When Sb substituting for Se (next to 3 Zr) in Mo1 Se2 Te2 Zr1 (P3m1, No. 156) (25% Sb doping) is calculated with DFT (LDA), the mean density of states in a window of roughly ±0.4 eV centred on E_F is 0.473 states/eV per atom.
When As substituting for Si (next to 4 Pt, 3 Si and 3 Zr) in Pt1 Si2 Zr1 (Pmn21, No. 31) (25% As doping) is calculated with DFT (LDA), the lattice parameter a is 3.720 Å, the lattice parameter b is 5.816 Å, the cell parameter along the c axis is 6.253 Å, the doped-site bond distance d_avg, averaged over the 10 nearest neighbours is 2.866 Å and the volume change per atom is 8.355 %.
We ran rSCAN on a free-standing 2D crystal of Se1 Te1 W1 (P-3m1, No. 164) (2 layers thick) and found that its IP is 4.30 eV.
We ran HSE06@PBE on Al1 Ga1 O3 (0001) (R-3, No. 148) (film 8.9 angstroms in thickness) and found that its IP is 7.88 eV.
When gallium telluride (GaTe) (I4/mcm, No. 140) is calculated with DFT-PBE, the formation enthalpy is -0.23 eV atom⁻¹. Measurements on GaTe (C2/m) find a formation enthalpy of -78.8 kJ/mol (298 K, calorimetry).
We ran PBE0@PBE on a (010) film of MgZn2S3 (about 12 Å thick ({110} on the underlying cubic axes), with Te for the outermost S) and found that its theoretical smallest direct gap is 2.782 eV.
We ran DFT-PBE on Al1 Ga1 S3 (C2/m, No. 12) and found that its lattice parameter a is 15.53 Å, its lattice parameter b is 3.657 Å, its cell parameter along the c axis is 7.059 Å, its ρ is 3.279 g/cm³, its average nearest-neighbor distance is 2.329 Å and its cell angle beta (conventional cell) is 102.9 °.
We ran MS2 on O substituting for F (site 2 of 4) in F8 Mg3 Ni1 (P2/m, No. 10) (12.5% O doping) and found that its total spin moment per cell is 3 μ_B and its maximum spin magnetic moment on a single atom is 1.788 μ_B.